BiCrF<sub>6</sub> (R-3) by r²SCAN+rVV10 → computed energy band gap 2.93 eV
Ga<sub>2</sub>BNAs<sub>2</sub> (Cm) by r²SCAN+D3(BJ)-ATM → mean atomic volume 15.6 Å^3/atom
ordered Mg<sub>0.4</sub>Cd<sub>0.6</sub>Se (R3m) by GGA-PBEsol → mean atomic volume 27.3 Å^3/atom
Y<sub>2</sub>Pd<sub>4</sub>AlGa<sub>3</sub> (Amm2) by GGA-PBEsol → wavenumber of the lowest-lying optical phonon at the Brillouin zone centre (negative if imaginary) 54.53 1/cm
ZrNbRu (I4mm) by PET-MAD-S 1.6 (machine-learned potential) → C<sub>44</sub> 89.80 GPa, Poisson's ratio from the Hill-averaged bulk and shear moduli 0.262, longitudinal wave speed c<sub>L</sub> in a polycrystal 5.334 km s⁻¹, shear sound speed (polycrystalline) 3.028 km s⁻¹, θ<sub>D</sub>^el 383.3 K
CaLuGaSi (Amm2), on the lattice of CaLaGaSi by r²SCAN → electron-phonon coupling constant λ 0.625, electronic MFP λ<sub>e</sub> (T = 300 K) 2.911 nm
Ba<sub>2</sub>SrMn<sub>2</sub>O<sub>8</sub> (R-3m), (0001) biaxial strain, ε = +1.5% by MACE-MPA-0 (machine-learned potential) → strain-induced change in total energy 2.402 meV atom⁻¹, average in-plane normal stress (+ tensile, − compressive) 1.635 GPa
AgBO<sub>2</sub> (I-42d) by WC → computed energy band gap 1.19 eV